Relaxed structures from a DFT study of interstitial O near the interface of amorphous HfO2 on amorphous InGaZnO4

They can include metastable forms and reference structures, such as a clean host or a free molecule. Learned potentials proposed many of the starting structures, and made any amorphous part.

A periodic cell (Ga20Hf40In20O161Zn20), relaxed in r2SCAN:
261
Lattice="11 0 0 0 11 0 0 0 26.3517" pbc="T T T"
O 7.894 1.026 0.041
O 6.072 8.391 0.081
In 1.732 9.323 0.221
O 4.381 5.713 0.441
O 5.189 0.089 0.467
Ga 0.886 4.349 0.715
O 3.445 8.273 0.676
In 9.534 2.169 0.885
O 10.391 5.608 0.881
Zn 5.244 2.027 0.997
O 0.218 7.978 1.112
O 7.638 9.773 1.523
Zn 7 7.516 1.585
O 7.197 5.437 1.685
In 4.848 9.576 1.821
O 0.761 10.307 1.844
In 1.899 1.054 1.912
In 9.711 9.582 1.852
Zn 7.279 0.599 2.047
O 0.781 2.861 1.989
O 1.855 5.384 1.981
O 3.678 2.163 2.199
Ga 9.009 5.524 2.234
In 3.651 6.612 2.216
O 6.653 2.434 2.338
O 8.806 7.47 2.301
Ga 0.663 6.786 2.465
O 9.271 0.86 2.632
O 9.241 3.673 2.639
O 5.381 7.761 2.773
O 3.216 10.46 2.836
Zn 2.956 3.785 2.887
Zn 6.202 4.217 2.887
O 1.991 7.841 3.136
O 5.861 10.877 3.382
O 4.521 4.888 3.454
O 10.474 5.946 3.638
Ga 1.626 9.632 3.576
Zn 4.246 0.951 3.719
Zn 8.156 2.461 3.843
In 0.117 3.863 3.788
O 10.356 9.315 3.921
O 1.24 0.651 4.09
O 7.689 6.005 4.522
In 9.148 7.623 4.513
In 10.212 0.401 4.59
O 2.008 4.022 4.578
In 5.818 7.205 4.744
Ga 6.859 10.403 4.824
O 3.701 6.844 4.932
O 6.784 3.281 5.029
O 7.316 8.676 4.975
O 8.19 0.698 5.217
O 10.204 2.659 5.191
O 3.756 1.765 5.39
O 2.103 9.475 5.43
In 3.671 4.825 5.532
Ga 7.285 4.824 5.879
In 2.041 0.663 6.09
Zn 5.446 2.186 6.078
Ga 3.028 8.041 6.107
O 5.986 0.123 6.297
O 5.659 5.618 6.301
O 9.931 7.555 6.469
O 10.997 10.769 6.489
O 4.784 8.499 6.699
Zn 0.415 8.828 6.772
Ga 10.627 3.098 6.936
Ga 7.741 0.981 7.081
O 0.072 4.814 7.405
O 8.358 4.896 7.376
O 1.843 7.474 7.378
O 3.281 4.514 7.547
Ga 4.902 10.172 7.458
O 1 1.972 7.607
Ga 9.747 6.141 7.587
O 9.197 2.179 7.747
O 6.474 2.252 7.73
Zn 5.607 6.987 7.701
O 3.174 10.781 7.716
Zn 1.741 5.648 8.04
O 8.494 10.601 8.045
In 10.422 0.429 8.424
O 7.251 7.248 8.662
O 0.632 9.591 8.848
In 7.836 3.467 8.934
O 5.817 10.443 8.993
Zn 1.981 2.372 9.183
Ga 4.191 4.58 9.223
O 4.527 6.492 9.206
In 7.571 9.183 9.214
O 10.28 6.746 9.307
Ga 2.41 10.082 9.268
Zn 5.508 1.406 9.448
O 3.901 2.728 9.579
O 6.093 4.504 9.948
O 2.421 5.446 10.034
O 3.645 8.981 10.043
Ga 10.911 8.39 10.072
O 2.099 0.552 10.294
O 7.19 1.999 10.348
O 10.095 0.946 10.397
O 9.176 3.999 10.46
Ga 3.167 7.19 10.484
In 6.323 6.618 10.556
O 9.269 9.085 10.599
Ga 9.67 5.733 10.747
O 1.236 2.9 10.938
O 6.491 8.755 11.029
O 1.407 7.917 11.059
O 4.968 0.656 11.229
Ga 4.952 9.82 11.186
In 8.303 0.54 11.305
Zn 0.619 0.453 11.541
In 3.347 1.869 11.595
Zn 6.516 3.413 11.613
Ga 1.776 4.536 11.594
O 8.203 6.435 11.58
O 4.503 6.779 11.808
O 0.076 5.312 11.869
O 3.502 3.969 12.127
In 10.218 3.211 12.201
O 0.204 9.843 12.544
In 8.597 8.435 12.553
O 8.532 1.948 12.93
Ga 4.397 5.34 12.91
O 4.372 9.439 12.906
Ga 1.066 8.249 12.96
O 7.811 10.43 12.957
O 10.915 1.463 13.122
O 7.086 2.203 13.104
O 6.119 4.638 13.082
O 2.702 1.029 13.372
O 2.066 6.634 13.416
O 10.398 7.442 13.391
O 1.166 3.863 13.572
Zn 7.809 5.702 13.633
Zn 5.654 8.364 13.74
O 9.458 4.511 13.88
O 7.291 7.554 13.852
Zn 10.307 10.695 13.964
Hf 0.22 5.676 14.121
Zn 3.297 10.319 14.191
Hf 1.403 2.083 14.488
Hf 7.282 0.845 14.652
O 1.865 8.821 14.704
O 4.248 5.507 14.754
O 5.489 2.192 15.167
Hf 3.022 7.147 15.289
O 8.923 10.786 15.3
Hf 5.647 4.172 15.377
O 0.599 0.264 15.523
O 7.374 5.04 15.549
O 4.755 8.2 15.486
O 8.309 2.247 15.758
O 1.642 5.67 15.802
O 5.987 10.751 15.772
O 2.797 2.568 15.922
O 10.976 2.728 15.899
O 10.178 5.92 15.899
Hf 9.169 4.168 16.116
O 3.199 10.714 16.09
Hf 9.886 1.086 16.529
Hf 4.445 1.18 16.604
Hf 1.288 9.696 16.708
O 7.532 7.749 16.919
Hf 5.98 9.027 16.991
O 10.783 8.195 17.093
O 2.399 7.83 17.154
O 5.425 4.323 17.333
Hf 0.57 6.35 17.411
Hf 1.728 3.275 17.544
O 10.878 4.268 17.666
O 10.314 10.527 17.784
O 8.31 4.556 17.92
O 5.863 1.485 18.046
Hf 6.773 6.048 18.144
O 5.145 7.455 18.063
Hf 9.004 8.634 18.119
O 9.281 1.878 18.31
O 3.451 2.241 18.319
O 7.528 10.029 18.281
O 2.104 10.22 18.406
O 4.888 10.027 18.509
O 2.106 5.094 18.55
O 0.971 1.887 18.705
Hf 3.514 8.482 19.03
Hf 5.23 3.217 19.16
Hf 9.781 3.678 19.271
O 10.586 6.139 19.307
O 8.13 7.121 19.256
Hf 6.282 0.227 19.686
Hf 9.841 0.356 19.652
Hf 2.574 0.783 19.727
O 5.841 5.261 19.726
O 1.669 7.735 19.718
O 9.995 9.034 19.913
O 6.841 2.496 20.189
O 4.572 1.243 20.399
Hf 1.371 5.73 20.353
O 8.633 4.709 20.522
O 2.998 9.892 20.636
O 8.14 0.02 20.682
O 0.59 0.146 20.682
O 0.386 4.013 20.703
O 4.256 7.587 20.695
O 9.723 2.122 20.773
O 4.162 3.809 20.792
Hf 9.259 6.598 20.931
Hf 0.804 9.077 21.053
O 2.282 2.001 21.382
O 5.998 9.92 21.447
Hf 4.667 5.703 21.581
Hf 7.51 3.549 21.761
O 0.148 7.011 21.751
Hf 0.396 2.246 21.884
O 7.945 7.804 21.858
O 2.532 5.889 21.975
Hf 4.131 2.316 22.322
O 6.507 5.214 22.291
Hf 4.197 9.201 22.27
Hf 7.918 9.76 22.329
O 10.095 9.556 22.537
O 2.094 8.65 22.614
O 4.025 0.207 22.845
O 6.159 2.407 22.891
O 8.943 5.597 22.857
O 5.104 7.383 23.113
O 4.159 4.277 23.211
O 8.71 2.892 23.261
Hf 1.537 6.924 23.443
O 0.623 0.815 23.458
O 0.41 3.403 23.528
Hf 7.245 6.728 23.568
O 8.517 0.126 23.945
O 7.282 8.773 24.077
O 3.269 2.113 24.299
Hf 9.694 4.407 24.357
Hf 10.393 10.42 24.351
O 3.957 9.256 24.524
O 6.122 0.295 24.567
Hf 7.319 1.974 24.576
O 0.09 6.013 24.598
O 2.957 6.316 24.698
Hf 4.126 0.233 24.87
O 5.897 5.822 24.892
O 0.607 8.628 24.876
Hf 1.208 2.054 25.012
Hf 4.012 4.336 25.175
O 8.491 6.349 25.255
Hf 4.577 7.402 25.328
O 8.252 3.583 25.632
O 5.581 3.058 25.731
Hf 7.272 10.007 25.769
O 10.786 0.801 25.91
O 10.756 3.34 25.931
Hf 10.159 7.279 25.861
O 9.299 9.256 25.885
O 2.27 3.684 26.012
O 2.382 0.392 26.114
Zn 6.862 4.816 26.245

A periodic cell (Ga20Hf40In20O161Zn20, charge +1, net moment 1 μB), relaxed in r2SCAN:
261
Lattice="11 0 0 0 11 0 0 0 26.3517" pbc="T T T"
O 7.856 1.036 0.058
O 6.045 8.403 0.104
In 1.714 9.32 0.229
O 4.383 5.703 0.44
O 5.168 0.094 0.467
Ga 0.886 4.344 0.714
O 3.431 8.273 0.666
In 9.516 2.181 0.87
O 10.394 5.614 0.908
Zn 5.225 2.027 0.978
O 0.208 7.979 1.121
O 7.632 9.781 1.538
Zn 6.991 7.54 1.598
O 7.197 5.468 1.659
In 4.832 9.581 1.821
In 1.893 1.061 1.907
In 9.703 9.572 1.86
O 0.749 10.312 1.857
O 0.765 2.86 1.989
O 1.848 5.375 1.996
Zn 7.257 0.609 2.057
O 3.668 2.18 2.204
In 3.631 6.622 2.183
O 6.604 2.453 2.348
Ga 8.998 5.54 2.256
O 8.796 7.482 2.322
Ga 0.653 6.785 2.474
O 9.229 3.693 2.638
O 9.233 0.91 2.653
Zn 6.144 4.255 2.773
O 5.352 7.765 2.777
O 3.211 10.471 2.843
Zn 2.966 3.802 2.91
O 1.99 7.84 3.143
O 5.861 10.881 3.409
O 4.523 4.932 3.479
Ga 1.625 9.635 3.578
Zn 4.251 0.97 3.714
O 10.469 5.957 3.66
Zn 8.129 2.485 3.801
In 0.116 3.873 3.78
O 10.335 9.331 3.936
O 1.238 0.655 4.09
O 7.661 5.998 4.477
In 9.125 7.635 4.524
In 10.207 0.427 4.583
O 2.011 4.01 4.602
In 5.784 7.166 4.724
Ga 6.845 10.383 4.853
O 3.677 6.846 5.016
O 7.271 8.646 5.013
O 6.835 3.22 5.094
O 10.232 2.676 5.201
O 8.202 0.646 5.253
O 3.771 1.766 5.408
O 2.087 9.481 5.445
In 3.644 4.824 5.581
Ga 7.288 4.821 5.836
In 2.037 0.673 6.074
Zn 5.469 2.166 6.085
Ga 3.017 8.068 6.166
O 5.654 5.587 6.318
O 6.01 0.111 6.356
O 9.918 7.594 6.481
O 10.99 10.801 6.503
O 4.761 8.519 6.775
Zn 0.395 8.865 6.756
Ga 10.651 3.156 6.931
Ga 7.784 1.001 7.079
O 8.377 4.943 7.313
O 0.105 4.871 7.404
O 1.829 7.548 7.461
Ga 4.891 10.197 7.503
O 1.019 2.005 7.612
O 3.254 4.545 7.627
Ga 9.764 6.173 7.597
O 9.226 2.203 7.726
Zn 5.598 6.981 7.694
O 3.167 10.826 7.731
O 6.492 2.24 7.763
Zn 1.74 5.718 8.113
O 8.501 10.707 8.195
In 10.467 0.509 8.435
O 7.255 7.27 8.647
In 7.828 3.526 8.847
O 0.609 9.675 8.895
Zn 2.146 2.409 9.072
O 5.783 10.453 9.075
In 7.573 9.191 9.199
Ga 4.218 4.611 9.273
O 4.571 6.506 9.268
O 10.282 6.839 9.324
Ga 2.404 10.092 9.263
Zn 5.618 1.455 9.482
O 4.006 2.743 9.572
O 9.405 4.091 10.044
O 6.157 4.527 9.97
O 3.658 8.988 10.015
O 2.445 5.525 10.133
Ga 10.901 8.46 10.1
O 2.162 0.561 10.321
O 7.323 2.045 10.39
O 10.194 1.037 10.471
In 6.37 6.644 10.541
Ga 3.199 7.235 10.551
O 9.244 9.179 10.632
Ga 9.698 5.752 10.728
O 1.421 2.986 10.832
O 1.402 7.978 11.092
O 6.522 8.791 11.059
Ga 4.982 9.903 11.091
In 8.368 0.474 11.295
O 5.112 0.741 11.303
In 10.429 2.954 11.545
In 3.423 1.892 11.576
Zn 6.691 3.468 11.614
O 8.214 6.394 11.572
Zn 0.804 0.339 11.678
Ga 1.826 4.602 11.706
O 10.996 5.161 11.894
O 4.587 6.787 11.903
O 3.577 3.966 12.101
O 8.5 3.189 12.625
In 8.596 8.4 12.569
O 0.114 9.808 12.584
O 4.303 9.481 12.773
Ga 4.5 5.269 12.92
O 8.048 1.924 13.002
Ga 1.018 8.223 12.98
O 7.985 10.464 13.038
O 10.843 1.509 13.071
O 2.585 0.965 13.245
O 6.174 4.479 13.172
O 2.007 6.563 13.375
O 10.368 7.367 13.36
O 1.255 3.878 13.55
Zn 5.507 8.236 13.479
Zn 7.742 5.733 13.775
O 7.201 7.557 13.805
Zn 10.232 10.756 13.966
O 9.324 4.6 14.095
Hf 0.179 5.594 14.12
Zn 3.272 10.292 14.134
Hf 1.372 2.09 14.428
Hf 7.348 0.816 14.744
O 4.234 5.456 14.742
O 1.842 8.778 14.667
O 5.609 2.158 15.086
Hf 2.955 7.067 15.249
O 4.679 8.143 15.293
Hf 5.621 4.146 15.428
O 8.939 10.784 15.433
O 0.624 0.253 15.481
O 7.272 5.139 15.747
O 8.361 2.266 15.755
O 2.835 2.543 15.83
O 1.601 5.599 15.803
O 6.027 10.724 15.779
O 0.03 2.743 15.882
O 10.152 5.937 15.92
O 3.28 10.671 16.029
Hf 9.153 4.175 16.227
Hf 4.454 1.196 16.547
Hf 9.981 1.097 16.591
Hf 1.285 9.682 16.703
Hf 5.798 8.916 16.795
O 7.495 7.968 16.92
O 2.372 7.801 17.101
O 10.78 8.197 17.113
O 5.297 4.175 17.34
Hf 0.567 6.347 17.44
Hf 1.742 3.291 17.472
O 10.859 4.263 17.647
O 10.477 10.544 17.82
O 5.051 7.311 17.902
O 5.813 1.396 18.031
O 8.281 4.539 17.996
Hf 6.747 6.023 18.14
Hf 9.02 8.692 18.132
O 9.311 1.928 18.304
O 3.429 2.204 18.259
O 2.229 10.206 18.333
O 2.087 5.088 18.536
O 5.074 9.841 18.52
O 7.945 10.343 18.548
O 0.989 1.906 18.622
Hf 3.518 8.432 19.013
Hf 5.183 3.141 19.161
O 8.1 7.117 19.188
Hf 9.819 3.728 19.326
O 10.571 6.06 19.315
Hf 9.653 0.364 19.643
Hf 6.288 0.189 19.74
Hf 2.526 0.776 19.683
O 5.84 5.205 19.692
O 1.642 7.714 19.669
O 9.96 8.868 19.967
O 6.82 2.433 20.152
O 4.531 1.22 20.363
Hf 1.375 5.712 20.37
O 0.5 0.11 20.603
O 8.64 4.728 20.574
O 4.247 7.535 20.649
O 2.974 9.866 20.601
O 0.425 3.974 20.718
O 9.681 2.144 20.766
O 4.128 3.785 20.786
O 8.088 0.12 20.91
Hf 9.246 6.658 20.916
Hf 0.777 9.065 21.034
O 2.247 1.944 21.369
O 5.962 9.882 21.437
Hf 4.661 5.67 21.587
Hf 7.489 3.492 21.719
O 0.156 6.98 21.741
O 7.88 7.801 21.841
Hf 0.365 2.187 21.878
O 2.535 5.887 21.986
Hf 4.096 2.29 22.317
O 6.507 5.172 22.28
Hf 4.166 9.185 22.252
Hf 7.883 9.746 22.393
O 2.065 8.645 22.596
O 10.054 9.52 22.564
O 4.008 0.185 22.831
O 6.127 2.374 22.864
O 8.963 5.661 22.878
O 5.076 7.361 23.085
O 4.144 4.256 23.209
O 8.666 2.896 23.253
O 0.605 0.782 23.455
O 0.38 3.366 23.512
Hf 7.241 6.704 23.549
Hf 1.525 6.922 23.452
O 8.5 0.092 24.008
O 7.251 8.731 24.116
O 3.237 2.083 24.279
Hf 9.687 4.396 24.333
Hf 10.384 10.394 24.367
O 3.941 9.241 24.505
O 6.105 0.273 24.56
Hf 7.273 1.978 24.581
O 0.089 5.996 24.609
O 2.952 6.316 24.703
Hf 4.107 0.216 24.86
O 5.88 5.815 24.874
O 0.6 8.609 24.883
Hf 1.191 2.047 25.005
Hf 4.014 4.336 25.176
O 8.472 6.32 25.282
Hf 4.576 7.406 25.313
O 8.254 3.568 25.631
O 5.569 3.03 25.695
Hf 7.268 10.008 25.784
O 10.768 0.803 25.914
O 10.753 3.353 25.924
Hf 10.149 7.256 25.872
O 9.292 9.235 25.907
O 2.271 3.671 26.009
O 2.368 0.38 26.115
Zn 6.934 4.882 26.201

A periodic cell (Ga20Hf40In20O161Zn20, charge +2), relaxed in r2SCAN:
261
Lattice="11 0 0 0 11 0 0 0 26.3517" pbc="T T T"
O 7.847 1.036 0.061
O 6.037 8.403 0.112
In 1.706 9.325 0.23
O 4.369 5.703 0.44
O 5.162 0.093 0.469
Ga 0.882 4.345 0.719
O 3.421 8.276 0.669
In 9.506 2.183 0.869
O 10.39 5.614 0.898
Zn 5.223 2.025 0.985
O 0.202 7.977 1.129
O 7.627 9.781 1.545
Zn 6.979 7.541 1.609
O 7.186 5.47 1.665
In 4.829 9.583 1.829
In 1.895 1.063 1.913
In 9.699 9.567 1.867
O 0.749 10.31 1.865
O 0.765 2.859 1.99
O 1.837 5.372 2.013
Zn 7.256 0.607 2.074
O 3.667 2.188 2.214
Ga 8.996 5.54 2.238
In 3.622 6.62 2.179
O 8.782 7.476 2.334
O 6.599 2.452 2.358
Ga 0.65 6.793 2.49
O 9.226 3.697 2.622
O 9.231 0.913 2.655
Zn 6.135 4.253 2.776
O 5.335 7.763 2.788
Zn 2.965 3.806 2.928
O 3.215 10.479 2.852
O 1.995 7.837 3.159
O 5.86 10.88 3.423
O 4.523 4.937 3.499
Ga 1.637 9.636 3.58
Zn 4.259 0.985 3.721
O 10.457 5.957 3.662
Zn 8.141 2.494 3.802
In 0.112 3.877 3.769
O 10.323 9.322 3.943
O 1.24 0.653 4.091
O 7.628 5.992 4.515
In 9.104 7.628 4.532
In 10.206 0.421 4.573
O 2 3.999 4.625
In 5.764 7.136 4.727
Ga 6.839 10.369 4.867
O 7.248 8.628 5.028
O 6.851 3.199 5.111
O 3.673 6.818 5.064
O 10.198 2.685 5.178
O 8.206 0.623 5.26
O 3.777 1.79 5.422
O 2.102 9.481 5.451
In 3.629 4.794 5.613
Ga 7.268 4.802 5.862
In 2.051 0.663 6.068
Zn 5.492 2.144 6.088
Ga 3.023 8.07 6.184
O 6.007 0.108 6.37
O 5.621 5.528 6.382
O 9.918 7.587 6.488
O 0.001 10.804 6.49
Zn 0.39 8.866 6.742
O 4.762 8.517 6.801
Ga 10.645 3.156 6.899
Ga 7.809 0.999 7.078
O 8.377 4.942 7.328
O 0.115 4.86 7.416
O 1.829 7.556 7.472
Ga 4.891 10.198 7.523
O 1.033 2.019 7.566
Ga 9.771 6.162 7.597
O 9.249 2.205 7.736
O 3.19 4.475 7.706
Zn 5.636 6.995 7.697
O 6.523 2.236 7.775
O 3.172 10.843 7.758
Zn 1.72 5.767 8.165
O 8.527 10.714 8.197
In 10.505 0.507 8.416
Zn 2.289 2.811 8.73
O 7.282 7.284 8.665
In 7.846 3.529 8.856
O 0.609 9.644 8.858
O 5.802 10.456 9.086
In 7.598 9.213 9.211
Ga 4.336 4.622 9.297
O 4.61 6.495 9.275
O 10.307 6.782 9.344
Ga 2.397 10.08 9.27
Zn 5.641 1.452 9.471
O 4.072 2.75 9.523
O 6.208 4.54 10.006
O 3.695 8.981 9.982
O 9.409 4.048 10.091
O 2.43 5.62 10.134
Ga 10.915 8.421 10.059
O 7.325 2.089 10.426
O 2.099 0.403 10.462
O 10.199 0.994 10.455
O 1.529 3.029 10.634
In 6.413 6.668 10.56
Ga 3.241 7.27 10.571
O 9.275 9.157 10.608
Ga 9.699 5.718 10.765
O 1.405 8.056 11.128
O 6.552 8.817 11.079
Ga 5.001 9.929 11.071
In 8.376 0.591 11.344
O 5.093 0.772 11.285
In 10.598 2.882 11.413
In 3.329 1.853 11.453
Ga 1.886 4.603 11.634
O 8.239 6.401 11.626
Zn 0.716 0.144 11.711
Zn 6.648 3.412 11.681
O 0.037 5.087 11.872
O 4.619 6.803 11.918
O 3.63 3.968 12.02
In 8.709 8.463 12.558
O 4.321 9.486 12.749
O 10.892 9.698 12.679
O 8.827 3.486 12.811
Ga 4.506 5.266 12.905
O 10.855 1.464 13.018
Ga 0.98 8.174 12.997
O 8.053 2.279 13.081
O 7.942 10.637 13.061
O 2.625 0.966 13.241
O 6.21 4.529 13.169
O 10.381 7.222 13.335
O 2.015 6.505 13.368
O 1.301 3.784 13.472
Zn 5.566 8.296 13.464
Zn 7.688 5.862 13.806
O 7.297 7.717 13.833
O 9.182 4.356 13.935
Zn 10.198 10.796 14.04
Hf 0.267 5.491 14.061
Zn 3.3 10.29 14.112
Hf 1.402 2.024 14.421
O 1.848 8.754 14.623
O 4.228 5.434 14.728
Hf 7.341 0.854 14.767
O 5.602 2.173 15.097
Hf 2.963 7.062 15.241
O 4.695 8.121 15.268
Hf 5.622 4.153 15.434
O 0.625 0.228 15.478
O 8.914 10.804 15.483
O 7.305 5.132 15.682
O 10.114 5.782 15.743
O 8.352 2.257 15.823
O 2.835 2.528 15.822
O 1.596 5.563 15.771
O 6.027 10.735 15.771
O 0.03 2.728 15.852
O 3.278 10.646 16.014
Hf 9.098 4.124 16.286
Hf 4.443 1.181 16.549
Hf 10.003 1.093 16.636
Hf 1.272 9.647 16.705
Hf 5.788 8.921 16.787
O 7.472 7.956 16.934
O 2.339 7.778 17.074
O 10.731 8.136 17.059
O 5.341 4.225 17.349
Hf 1.727 3.277 17.447
Hf 0.517 6.294 17.387
O 10.815 4.245 17.636
O 10.478 10.503 17.819
O 5.025 7.32 17.897
O 5.801 1.408 18.023
O 8.249 4.546 18.011
Hf 9.007 8.687 18.136
Hf 6.709 6.046 18.181
O 9.305 1.917 18.329
O 3.42 2.226 18.251
O 2.224 10.191 18.317
O 0.974 1.856 18.542
O 2.044 5.098 18.493
O 5.064 9.852 18.504
O 7.936 10.34 18.549
Hf 3.509 8.437 19.022
Hf 5.174 3.148 19.165
O 8.084 7.126 19.208
O 10.553 6.067 19.292
Hf 9.811 3.719 19.359
Hf 6.279 0.193 19.742
Hf 9.644 0.339 19.667
Hf 2.517 0.769 19.677
O 5.814 5.229 19.721
O 1.637 7.728 19.67
O 9.951 8.893 19.963
O 6.809 2.445 20.152
O 4.521 1.221 20.349
Hf 1.36 5.73 20.347
O 0.506 0.111 20.594
O 8.628 4.725 20.58
O 2.971 9.877 20.594
O 0.428 3.97 20.689
O 4.237 7.544 20.652
O 9.688 2.132 20.778
O 4.123 3.784 20.787
O 8.074 0.127 20.915
Hf 9.233 6.656 20.93
Hf 0.768 9.069 21.043
O 2.239 1.947 21.348
O 5.952 9.885 21.432
Hf 4.643 5.676 21.605
Hf 7.464 3.497 21.737
O 0.145 6.981 21.726
O 7.876 7.806 21.849
Hf 0.367 2.186 21.89
O 2.515 5.884 21.97
Hf 4.084 2.292 22.319
O 6.493 5.176 22.293
Hf 4.158 9.19 22.259
Hf 7.87 9.751 22.404
O 2.06 8.643 22.592
O 10.049 9.529 22.557
O 3.999 0.189 22.829
O 6.111 2.372 22.866
O 8.953 5.663 22.877
O 5.065 7.364 23.087
O 4.129 4.259 23.21
O 8.648 2.903 23.262
O 0.602 0.784 23.455
O 0.372 3.372 23.51
Hf 1.519 6.917 23.45
Hf 7.233 6.707 23.558
O 8.494 0.091 24.011
O 7.237 8.734 24.121
O 3.226 2.085 24.276
Hf 9.678 4.399 24.342
Hf 10.376 10.396 24.372
O 3.933 9.245 24.506
O 6.098 0.272 24.56
Hf 7.26 1.98 24.593
O 0.079 6 24.602
O 2.945 6.319 24.697
Hf 4.101 0.22 24.864
O 5.871 5.819 24.88
O 0.594 8.611 24.883
Hf 1.185 2.048 25.012
Hf 4.007 4.336 25.18
O 8.468 6.32 25.282
Hf 4.566 7.411 25.319
O 8.246 3.569 25.642
O 5.559 3.025 25.695
Hf 7.26 10.01 25.793
O 10.761 0.801 25.912
O 10.749 3.352 25.925
Hf 10.147 7.26 25.873
O 9.284 9.234 25.909
O 2.265 3.673 26.011
O 2.362 0.388 26.119
Zn 6.93 4.889 26.206
